crystal; system; method; remark; A_iso(¹³⁹La) [MHz]; anisotropic HF constant b of ¹³⁹La (defined by A∥ = a + 2b) [MHz]
A-La2O3; Cu atom occupying a La lattice site (Cu_La), charge -1, spin 1/2, about Cs symmetry, nucleus: La with 7 O at 2.34 to 2.94 Å, 5.01 Å from the atom with the most spin; DD-PBE0 on HSE06 geometries; "hardly checked against measurements for such a metal; the isotropic part lacks core polarization"; 7.36; 2.34